First-principles data

- Sn3GeBr8 (R-3m): r2SCAN+rVV10 E_above_hull 49 meV/atom, cohesive energy of the solid 2.91 eV/atom, crystallographic density D_x 4.51 g/cm³, ΔE_f with SOC -0.706 eV/atom